Simulation summary

Compound; Space group; System; measured; Method; Remark; Result
Bi1 Cu2 In1; Pmm2, #25; -; -; r2SCAN; -; "electronic DOS in a window of about ±0.2 eV centered on the Fermi energy 0.320 states/eV per atom; mean magnitude of the group velocity on the Fermi surface 9.892 10⁵ m/s"
CsCl-type CoFe; -; +3% (110) biaxial strain; "unstrained Fe0.5Co0.5 (alloy): magnetic anisotropy constant -0.0068 MJ/m³ (293 K, K1; composition in %); unstrained CoFe (Pm-3m): ordered moment 2.9 μB (for Fe)"; PBEsol; -; "electronic DOS in a window of about ±0.2 eV centered on the Fermi energy 0.806 states/eV per atom; mean magnitude of the group velocity on the Fermi surface 3.613 10⁵ m/s; spin polarization near EF -62.35 %; largest local magnetic moment (spin contribution) 2.749 Bohr magnetons; magnetocrystalline anisotropy K per atom (K > 0 for an easy axis) -0.049 meV per atom; MCA energy density (+ easy axis, − easy plane) -0.684 MJ/m³"
PtPd5As; P4/mmm; -; -; TM; -; electronic DOS in a window of about ±0.2 eV centered on the Fermi energy 0.644 states/eV per atom
Sc2MnRuCo4C2; I4/mmm; -; -; r2SCAN; -; "electronic DOS in a window of about ±0.2 eV centered on the Fermi energy 0.377 states/eV per atom; spin polarization near EF 6.33 %; largest local magnetic moment (spin contribution) 2.702 Bohr magnetons"
Mn5Ga; Cmmm; -; -; TM; -; "electronic DOS in a window of about ±0.2 eV centered on the Fermi energy 0.869 states/eV per atom; spin polarization near EF 42.35 %; largest local magnetic moment (spin contribution) 2.737 Bohr magnetons"
Ga3 La2 Ni4 Zn1; P-4m2, #115; uniaxial strain ε = -1.2% along [110]; -; PBEsol; -; "electronic DOS in a window of about ±0.2 eV centered on the Fermi energy 0.778 states/eV per atom; strain energy Es 0.000 meV per atom; longitudinal stress in uniaxial tension (+) or compression (−) -0.056 GPa"
hcp iron; -; +3% axial strain along [1-100] at fixed cross-section; -; r2SCAN; -; "electronic DOS in a window of about ±0.2 eV centered on the Fermi energy 1.187 states/eV per atom; mean magnitude of the group velocity on the Fermi surface 3.611 10⁵ m/s; strain energy Es 15.77 meV per atom; longitudinal stress in uniaxial tension (+) or compression (−) 16.09 GPa"
Li4 O4 Pt1; I4/m, #87; -; -; PBEsol+SOC; -; electronic DOS in a window of about ±0.2 eV centered on the Fermi energy 0.522 states/eV per atom
Ti3Ir; P4/mmm; -; -; HSE06; -; "electronic DOS in a window of about ±0.2 eV centered on the Fermi energy 1.058 states/eV per atom; mean magnitude of the group velocity on the Fermi surface 3.669 10⁵ m/s; Voigt–Reuss–Hill shear modulus 77.41 GPa; VRH-averaged elastic modulus E 203.5 GPa; total-energy difference E − E_Pm-3n 57.45 meV per atom; Hill-averaged Poisson ratio 0.314"
Co4 Sc3 Zn1; R-3m, #166; -; -; HLE17; -; electronic DOS in a window of about ±0.2 eV centered on the Fermi energy 0.443 states/eV per atom
Nb5Mn; P4/mmm; -1% uniaxial strain along [100]; -; LDA; -; electronic DOS in a window of about ±0.2 eV centered on the Fermi energy 0.948 states/eV per atom
MgZrCo2; Fm-3m; -; -; HSEsol; -; electronic DOS in a window of about ±0.2 eV centered on the Fermi energy 0.088 states/eV per atom
In1 N1 Ti2; R3m, #160; -3% (11-20) biaxial strain; -; HLE17; -; "electronic DOS in a window of about ±0.2 eV centered on the Fermi energy 0.635 states/eV per atom; mean magnitude of the group velocity on the Fermi surface 2.316 10⁵ m/s"
cubic cobalt monoxide; Fm-3m, #225; -1.6% (110) biaxial strain; unstrained CoO (NaCl type, Fm-3m): ordered moment 3.8 μB (for Co, extrapolated to 0 K); LDA; not the ground state; "electronic DOS in a window of about ±0.2 eV centered on the Fermi energy 1.944 states/eV per atom; mean magnitude of the group velocity on the Fermi surface 1.676 10⁵ m/s; spin polarization near EF -66.02 %; largest local magnetic moment (spin contribution) 2.127 Bohr magnetons"
Ti2Ni4ZnAl; P-3m1; -; -; optB88-vdW; -; electronic DOS in a window of about ±0.2 eV centered on the Fermi energy 0.836 states/eV per atom
Mo1 Nb4; I4/m, #87; -; -; TM; -; electronic DOS in a window of about ±0.2 eV centered on the Fermi energy 1.173 states/eV per atom
As1 Ba4 S3; Pm-3m, #221; +3.6% (111) biaxial strain; -; PBEsol+D3(BJ)+SOC; -; electronic DOS in a window of about ±0.2 eV centered on the Fermi energy 0.538 states/eV per atom
Ir2AgCu3Al2; R3m; -; -; PBEsol; -; electronic DOS in a window of about ±0.2 eV centered on the Fermi energy 0.442 states/eV per atom
Al1 As2 In2 Sb1; P-3m1, #164; -; -; r2SCAN; -; electronic DOS in a window of about ±0.2 eV centered on the Fermi energy 0.408 states/eV per atom
LaFeCuAl5; Imm2; +6.75% shear strain between [001] and [010]; -; BLYP; -; electronic DOS in a window of about ±0.2 eV centered on the Fermi energy 0.505 states/eV per atom
ZrPd2Ga; P63/mmc; -; -; PBEsol; -; electronic DOS in a window of about ±0.2 eV centered on the Fermi energy 0.599 states/eV per atom
N4 Nb1 Ru1 Ti2; P-6m2, #187; -; -; r2SCAN; -; electronic DOS in a window of about ±0.2 eV centered on the Fermi energy 0.501 states/eV per atom
Au1 Pt1 Sb2; P-3m1, #164; cell parameters taken from PtAuBi2; -; WC; -; "electronic DOS in a window of about ±0.2 eV centered on the Fermi energy 0.478 states/eV per atom; mean magnitude of the group velocity on the Fermi surface 6.070 10⁵ m/s"
WPt2Se3Te3; Cm; at 4 GPa; -; rVV10; -; "electronic DOS in a window of about ±0.2 eV centered on the Fermi energy 0.645 states/eV per atom; Voigt–Reuss–Hill shear modulus 27.60 GPa; VRH-averaged elastic modulus E 73.50 GPa; Hill-averaged Poisson ratio 0.332"